Simulation summary

GGA-PBE gives the (110) surface of MnCoAl2 (space group P4/mmm) (5.9 Å film) a computed band gap of 0.00 eV.

GGA-PBEsol predicts that In on the Ge site (InGe) (site 1 of 2) in Ge₃Se₈Sn (space group P-4, tetragonal) (1/6 substitution) has a lattice constant a of 5.669 Å, a lattice constant c of 10.20 Å, a mean distance from the doped site to its 4 nearest neighbours of 2.583 Å and a change in volume per atom of -1.583 %.